First-principles data

| crystal | symmetry | case | theory | computed maximum gap around the Fermi energy [eV] | computed occupied-unoccupied gap [eV] |
|---|---|---|---|---|---|
| LaBSiO5 stillwellite | P31 | neutral O vacancy (site 1 of 5), 24 atoms/cell | PBEsol+U | 3.133 | 3.133 |